Calculated properties

According to r²SCAN, the (010) surface of KHO (P21/c) (9.8 Å film) has a surface energy of 0.41 J/m2.
At the r²SCAN level, LiCdBO3(110) surface (P-1, No. 2) (13.1 Å thin film) shows a surface energy of 1.02 J/m2.